Crystal  System  Method  Remark  Hole conductivity effective mass [mₑ]  Drude plasma frequency [eV]
2H-stacked MoS₂ (P63/mmc) in which phosphorus substitutes for 2.08% of the sulfur atoms (impurity density 7.7×10²⁰ cm⁻³)  layered bulk crystal, periodic neutral dopants, pristine r2SCAN+rVV10 cell, no SOC  HSE06 on r²SCAN+rVV10 geometries  this method missed its lab check  0.806  1.15